transition-state theory on r²SCAN+rVV10 predicts that the reaction [C2F3O2]* + Ru(tmm)(CO)3 → [C2F3O2]Ru(tmm)(CO)2* + CO (Ru(tmm)(CO)3 = tricarbonyl(trimethylenemethane)ruthenium) at a full inhibitor layer of CF3COOH (bound by CF3COOH + OH* → C2O2F3* + H2O; 3.4 per nm²) on amorphous SiO$_2$ surface with an OH density of 4.1 nm⁻² (lateral cell area 1.45 nm², under 10 Pa of gas) (remark: not checked against measurements; an unconfirmed saddle; one patch of a glass that a learned potential made; the slab has a lower form; with estimated vibrations) has an E$_a$(from adsorbed state, 250 °C) in the Arrhenius rate law of 1.94 eV, a log10 of the frequency factor for reaction of the adsorbed molecule in s⁻¹ at 250 °C of 11.9, a log10 of the first-order rate constant for reaction of the adsorbed species, in s⁻¹, at 250 °C of -6.8, a log10 of the backward rate constant (s⁻¹) at 250 °C of 7.9 and a log10 of the reaction probability per surface collision at 250 °C of -19.3.

DFT-HSE06 gives the Fe interstitial in monoclinic hafnia [P2$_1$/c] (charge -1, spin 1/2, about C1 symmetry, nucleus: O with 3 Hf at 2.05 to 2.15 Å, 2.77 Å from the atom with the most spin) a Fermi contact hyperfine coupling a$_{iso}$ of ¹⁷O of -15.4 MHz, an axial component of the ¹⁷O hyperfine tensor, (A∥ − A$_{iso}$)/2 of -3.41 MHz, a ¹⁷O NQCC of 1.08 MHz, a η$_Q$ of 0.29, a ∫(ρ↑ − ρ↓) dV over the atom's Voronoi cell of 0.019 electrons and a s-projected spin magnetization within the atom's PAW sphere of 0.002 electrons.

RPBE predicts that GaP (gallium phosphide) [F$\bar{4}$3m] (under uniaxial tension along [100], all other stress components relaxed) has a true stress in tension at 15% strain of 14.4 GPa, a true stress in tension at 17.5% strain of 16.4 GPa, a true stress in tension at 20% strain of 18.2 GPa, a true stress in tension at 22.5% strain of 19.7 GPa, a true stress in tension at 25% strain of 20.9 GPa and a true stress in tension at 27.5% strain of 21.7 GPa.

PBEsol ΔSCF on HSE06 geometries predicts that an O atom (bonded to 2 Al at 1.80 to 1.88 Å and 1 Zn at 1.90 Å; 2.8 Å from the defect's centre; 0.1 Å into the amorphous InGaZn4O7 from the interface) at C on O's site with added H (charge +4; spin moment 1 μB; 1.6 Å into the amorphous InGaZn4O7 from the interface) in a stack of amorphous Al$_2$O$_3$/amorphous InGaZn$_4$O$_7$ heterostructure (remark: atoms' shifts narrowly missed their lab check; one small model of the interface; the mean of any spin-split line; includes a wider rearrangement of the stack; a lower structure may be missing) has an O 1s BE shift (reference: mean peak position inside the amorphous InGaZn$_4$O$_7$, defect absent) of 0.80 eV.

harmonic transition-state theory on rev-vdW-DF2 predicts that the step in which adsorbed IrCl(CO)$_3$ and adsorbed AlI$_3$ react to give adsorbed Ir(CO)$_3$ and adsorbed AlClI$_3$ on Al/Ir-terminated IrAl(110) (remark: this method missed its lab check on barriers; a bond is so stretched that an adsorbate may be little more than its pieces; the barrier may be far too high, as the path may not begin at the reactant's lowest pose; only an estimate, as no saddle converged) has a log10 k$_b$ (s⁻¹ per site, unit coverages) at 300 °C of -1.4.

r²SCAN+rVV10//rev-vdW-DF2 predicts that surface-bound SiH$_3$Br on silicon-terminated Mo$_3$Si(110) (remark: the same calculation in rev-vdW-DF2 missed its lab check on binding energies; some starts fell apart, so it may be short-lived) has a ΔG$_{ads}$ (harmonic approximation, 200 °C, 10 Pa) of -0.49 eV, a ΔG$_{ads}$ (harmonic approximation, 300 °C, 10 Pa) of -0.23 eV and a ΔG$_{ads}$ (harmonic approximation, 400 °C, 10 Pa) of 0.03 eV.

scalar-relativistic PBE0 predicts that the Mg–Y pair (neutral atoms, isolated) (lowest-lying state found, central collision (b = 0), energy in the centre-of-mass frame) (remark: not checked against measurements) has a classical turning point at 1000 eV of 0.4953 Å and a classical turning point at 3000 eV of 0.3229 Å.

r²SCAN+rVV10 predicts that 5L MoS$_2$ (AbA BaB AcA BaB AbA) (stacking order: bottom → top, anions: uppercase) (remark: not checked against measurements) has a layer-layer binding energy per vdW interface of 22.24 meV/Å², a potential step (top vacuum minus bottom vacuum) of 0.0 mV and an out-of-plane 2D polarisation (positive upwards) of 0.000 pC/m.

LAK on r²SCAN geometries gives a Ga atom (bonded to 4 O at 1.82 to 1.88 Å) in amorphous 1:3:6 indium-gallium-zinc oxide (undefected host, quenched structure no. 2) (remark: such values missed their lab check; a learned potential made the glass; the sign means little, as η is near 1) a NQCC C_Q for Ga-71 of -11.9 MHz.

r²SCAN+rVV10 gives one Zn atom on a perfect, vacancy-free 1T-PtSe$_2$ ML sheet (freestanding) (activated state for permeation through the membrane) a sheet distortion energy (E$_{dist}$) of 3.44 eV.

RPBE ΔSCF on r²SCAN+rVV10 geometries gives a surface O atom (bonded to H and 2 Ir; donating an H bond to F; 0.4 Å above the adsorbate-free surface's top heavy atom) beside reacted HF (split into F (on Ir) and H (on O)) on Ir(111), with a quarter layer of O in fcc hollows (2×2) (coverage 0.98 per nm²) (remark: its lab check passed, but had no case like this; other products may be lower) an E$_B$(O 1s) (E$_F$ = 0, calibrated to one experimental line) of 530.39 eV.

DFT-r2SCAN predicts that a Zr atom (bonded to 5 O at 1.98 to 2.29 Å and 1 N at 2.26 Å; 2.3 Å into the amorphous ZrO2 from the electrode's outer plane) in a stack of TiN(001)/amorphous ZrO$_2$/TiN(001) (remark: one small model of the interface; the stack has a lower, rebuilt form) has a Bader charge on Zr in the ground state of 2.57 e and a change in the atom's electron count on creating its core hole, for bands within about 1 eV of the Fermi level of 0.76.

BEEF-vdW on rescaled rev-vdW-DF2 geometries gives one Si atom in Nb(110) (substitutional site, top surface layer) (remark: the same calculation in rev-vdW-DF2 missed its lab check on pure metals) a Si_Nb defect formation energy with chemical potentials from solid Si and solid Nb of -1.31 eV and a solute segregation energy (zero at the corresponding site 4.6 Å deep, negative where this site is more stable) of -0.25 eV.

DFT-r2SCAN predicts that substitutional N at the O site in a-InGaZnO with In:Ga:Zn = 1:1:2 (defect with q = 0, N coordination: 2 × Ga (1.89, 1.94 Å) + 1 × Zn (1.97 Å)) (remark: a learned potential made the glass) has a QTAIM charge of that N atom of -1.16 e.

DFT-r2SCAN predicts that the H interstitial in HfZrO$_4$ (HZO) [Pc] (polar orthorhombic phase, Hf and Zr in alternate (001) planes, charge +1, C1 symmetry, local vibrational mode: the highest of 3, mainly a stretch of O-H) has a harm. freq. of 3567 cm-1, a harmonic frequency with the defect's H replaced by D of 2594 cm-1 and a harmonic vibrational frequency with ¹⁸O substituted for ¹⁶O at an O site 0.97 Å from the defect H atom of 3556 cm-1.

ωB97M-V//ωB97X-D3(BJ) gives the gas-phase dissociation CrO2H(OiPr)⁺ (rearranged) → CrO2(OiPr) + H⁺ (remark: not checked against measurements; the double hybrid and the other functionals disagree) a dissociation energy (T = 0 K) of 8.36 eV.